## otherwise H-covered Ge(001)-2×1, with one Sn atom as the first atom's partner in its dimer, reaction Cl* + H* → HCl(g) (recombinative desorption) at neighbouring atoms of two dimers in one row (Ge-Cl and Ge-H), 2.56 nm² cell
HSE06-D3(BJ)//r2SCAN+rVV10 results
remark: not checked against measurements
ΔE_rxn (separated products): 2.28 eV

## the reaction Pt(CO)* → Pt* + CO* on Si-terminated PtSi(011) (axes b < a < c)
rev-vdW-DF2 results
remark: this method puts whole depositions too far uphill
reaction energy at infinite separation of the adsorbed species: 1.42 eV

## ligand dissociation Al(CH3CH(CH2)CH3)2Cl(ad) → Al(CH3CH(CH2)CH3)Cl(ad) + CH3CH(CH2)CH3(ad) on Al3Ta(110) (Al-terminated)
optB88-vdW//rev-vdW-DF2 results
remark: this method puts whole depositions too far uphill; a pose with a barely broken bond is lower
reaction energy at infinite separation of the adsorbed species: 0.13 eV

## dissociation of SiIN(C(CH3)(NCH3))(CH3)* into Me-amd* and SiI* on the Si-terminated (011) surface of MnP-type RhSi (axes b < a < c), Me-amd: N,N'-dimethylacetamidinate
rev-vdW-DF2 results
remark: not checked against measurements
reaction energy at infinite separation of the adsorbed species: 0.42 eV

## surface reaction HCOOH_ads → HCOO_ads + H_ads on Mo(110) with 5.3 × 10¹⁴ cm⁻² of preadsorbed Cl, supercell area of 1.12 nm²
r2SCAN+rVV10//rev-vdW-DF2 results
remark: not checked against measurements; the layer rearranges into a higher form than its reference, and a lower one may exist
reaction energy at infinite separation of the adsorbed species: -1.38 eV

## OH- and H-covered (10-10) face of GaN (one OH on each topmost gallium, one H on each topmost nitrogen), etch step *Ga + *OH + HCl(g) → *Ga-Cl + H2O(g) (HCl turning OH into H2O), cell area 0.99 nm²
rev-vdW-DF2//r2SCAN+rVV10 results
remark: not checked against measurements
ΔE (separated reactants → separated products): -0.54 eV
ΔE (separated reactants → adsorbed products): -1.07 eV
E_des of the gaseous product: 0.54 eV

## amorphous SiO2 with 4.1 OH per nm², reaction O-H* + HfCp2Cl2 → O-Hf(C5H5)2Cl* + HCl (HfCp2Cl2 = dichlorobis(cyclopentadienyl)hafnium) at a full inhibitor layer of (dimethylamino)trimethylsilane (bound by SiMe3(NMe2) + H* → SiC3H9* + C2H7N; 2.8 per nm²), 1.45 nm² cell
r2SCAN+rVV10 results
remark: not checked against measurements; one patch of a glass that a learned potential made; the slab has a lower form
energy of the adsorbed products relative to the separated reactants: 2.25 eV
ΔE_rxn (separated reactants → separated products): 2.18 eV

## CH2CNHC* dissociation to CH2CNC* + H* at the (0001) surface of cobalt
r2SCAN+rVV10//rev-vdW-DF2 results
remark: not checked against measurements
reaction energy at infinite separation of the adsorbed species: 0.00 eV